Simulation summary

formula; symmetry; theory; remark; total energy with respect to the I4mm structure [meV atom⁻¹]
orthorhombic NbTiSb; Pnma, No. 62; r²SCAN+rVV10; doubtful: it includes the strain energy of another functional's geometry; -21.51
hexagonal GaPtMg; P-62m, No. 189; WC; doubtful: it includes the strain energy of another functional's geometry; -87.16
cubic BiSnAu; F-43m, No. 216; r2SCAN; doubtful: it includes the strain energy of another functional's geometry; -88.22
tetragonal AgTiHf; P4/mmm, No. 123; RPA@r²SCAN; -; 2.59